- [In(C4H4O5)(H2O)3]⁺ cation in water, octahedral, singlet, ligand bound by 1 alcohol OH and 2 carboxyl O, protonated at coordinated alcohol O; ligand, in any protonation state: L-malate: ωB97M-V/SMD//B3LYP-D4 with no outer waters intrinsic atomic orbital charge on In 1.67 e, intrinsic atomic orbital charge on the L-malate ligand -1.26 e, mean intrinsic atomic orbital charge per water ligand 0.20 e, intrinsic atomic orbital charge on the most positive H 0.449 e
- [In(C3H11N2)(OH)(H2O)4]³⁺ in aqueous solution, octahedral, singlet, ligand bound by 1 amine N, protonated at amine N; ligand, in any protonation state: 1,3-diaminopropane: ωB97M-V/SMD//B3LYP-D4 with no outer waters intrinsic atomic orbital charge on In 1.65 e, intrinsic atomic orbital charge on the 1,3-diaminopropane ligand 1.18 e, intrinsic atomic orbital charge on the hydroxide ligand -0.53 e, mean intrinsic atomic orbital charge per water ligand 0.18 e, intrinsic atomic orbital charge on the most positive H 0.441 e